a-SiO2/largely crystalline HfO2 with a mixed GdO_x–VO_x layer (75% Gd, 25% V) by r²SCAN with HSE06's opening (remark: a learned potential made the glass; 4f levels left out) → calculated slab gap 3.407 eV
amorphous SiO2/predominantly crystalline HfO2 with an oxide layer of 50% dysprosium and 50% zirconium at 10.9×10¹⁴ cations/cm² by r²SCAN with HSE06's opening (remark: a learned potential made the glass; this method failed its lab check; 4f levels left out) → calculated slab gap 5.016 eV